Calculated properties

[r2SCAN with HSE06 band edges] ordered Hf0.5Zr0.5O2 (space group Cmmm), La incorporated on the Hf sublattice (La(Hf)), chemical potentials referenced to the elemental phases (remark: not checked against measurements): formation energy for EF in the middle of the band gap = 2.10 eV, favoured charge state with the Fermi energy at the middle of the band gap = -1 e
[RPBE//rev-vdW-DF2] (131)-oriented ScSi surface (space group Cmcm), outer planes as cut: Sc/Si/Si/Sc at depths of 0.0/0.3/0.4/0.7 Å, axes: 4.0 × 9.9 × 3.7 Å (remark: not checked against measurements): WF = 3.41 eV